Measurements on WSe2 (P63/mmc) find a band gap of 1.2 eV (n-type). With DD-RSH-CAM with spin-orbit coupling, we obtain for 2H-WSe2 (P6_3/mmc, no. 194) (at the r2SCAN+rVV10 geometry) a theoretical band gap of 1.41 eV.